Computed values

r2SCAN predicts that Bi6OsO12 (P-1, No. 2) has a density of 9.38 g/cm³, an energy above competing phases of 7 meV/atom, a cohesive energy of 4.17 eV/atom and a states at Fermi level of 0.14 per eV per atom.
r²SCAN+rVV10 predicts that MgZn4Se5 (P3m1, No. 156) has a density of 4.88 g/cm³, an energy above competing phases of 18 meV/atom and a cohesive energy of 3.14 eV/atom.
r2SCAN predicts that cubic perovskite strontium zirconium trioxide has a density of 5.28 g/cm³, an energy above competing phases of 51 meV/atom and a cohesive energy of 6.74 eV/atom. As measured, SrZrO3 (Pm-3m) has a density of 5.48 g/cm³ (cubic, theoretical density).
r2SCAN gives delafossite copper indium oxide (R-3m, No. 166) a density of 6.39 g/cm³, an energy above competing phases of 21 meV/atom and a cohesive energy of 4.31 eV/atom.
rev-vdW-DF2 predicts that cubic germanium(II) telluride has a density of 6.16 g/cm³ and an energy above competing phases of 15 meV/atom. When it is measured, the density is 6.14 g/cm³ (halite).
r2SCAN gives AgCdAlTe3 (Cm, No. 8) a density of 5.41 g/cm³, an energy above competing phases of 20 meV/atom and a cohesive energy of 2.85 eV/atom.
r²SCAN+D4 predicts that α-As2Te3 (C2/m) has a density of 5.98 g/cm³ and an energy above competing phases of -3 meV/atom. As measured, it has a density of 6.25 g/cm³ (monoclinic).
r2SCAN gives Fe3Si (Fm-3m) a density of 7.34 g/cm³, an energy above competing phases of 15 meV/atom and a cohesive energy of 4.87 eV/atom. As measured, Fe3Si (Fm-3m) has a density of 7.182 g/cm³ (D0_3, X-ray).